Calculated properties

When clean Si-Co-Si trilayer-terminated CoSi₂(111) with adsorbed BH₃ (molecular adsorbate, areal density 0.91 nm⁻²) is calculated with RPBE, the shortest adsorbate–surface H–Co distance is 1.62 Å.